DFT results

At the DFT-r2SCAN level, Ti3NiPd2Ge3 (Amm2) shows a mean distance from Ni to its 4 nearest neighbours of 2.372 Å.